We ran HSE06 ΔSCF on r2SCAN geometries on an O atom (of a hydroxyl; neighbours Ga at 1.88 Å (which has 4 O), Zn at 2.10 Å (5 O), Zn at 2.23 Å (5 O); H at 0.973 Å; 0.97 Å from the defect) at interstitial H (charge +1; as a hydroxyl; nearest metals Ga at 2.4 Å, Zn at 2.5 Å, Zn at 2.7 Å, Zn at 2.8 Å and Ga at 2.9 Å) in amorphous InGaZnO₄ (a-InGaZnO₄) (remark: a learned potential made the glass; includes a lasting rearrangement of the glass; without the cell's charged background, about 0.2 eV higher per unit of positive charge) and found that its O 1s BE shift vs. mean O BE of the defect-free film is 1.81 eV.

When an O atom (in Cl3HfMgO; bonded to Hf and Mg) of the adsorbed product of the step Mg-O-H* + HfCl4 → Mg-O-HfCl3* + HCl (earlier: MgCp2 binds at O-H and loses Cp as CpH, then H2O replaces the grafted group's Cp with OH, releasing CpH) on α-cristobalite SiO₂(101) slab with single (Q3) silanols at a coverage of 4.9 nm⁻² (adsorption density 0.61 nm⁻²) is calculated with PBEsol ΔSCF on r2SCAN+rVV10 geometries (remark: not checked against measurements; the product may have lower forms), the O 1s XPS peak shift in binding energy, referenced to O with 2 bonded H neighbours in H₂O vapour is -3.84 eV.